First-principles data

uncovered (110) face of tungsten, band of the antisymmetric N-C stretch of CH3 bonded to N (mixed with the rock of CH3 bonded to N; the lower in wavenumber of 2 such; one mode per cell) at the reacting site after the step SiMe3(NMe2) → SiMe3* + NMe2*, 1.1 nm² cell / DFT (PBEsol) (remark: the product may have lower forms) / average length of the bonds undergoing the stretching vibration: 1.467 Å
β-Si₃N₄(0001) covered with NH₂ (6.0 nm⁻²) and NH (6.0 nm⁻²), band of the antisymmetric N-H stretch of NH2 bonded to Hf (the lower in wavenumber of 2 such; one mode per cell) at the reacting site after the step N-H* + N-Hf(NH2)3* → (N)2Hf(NH2)2* + NH3 (earlier: HfCl4 binds at N-H and loses Cl as HCl, then NH3 replaces the grafted group's Cl with NH2, releasing HCl (three times)), 1.5 nm² cell / DFT (PBEsol) (remark: the product may have lower forms) / average length of the bonds undergoing the stretching vibration: 1.025 Å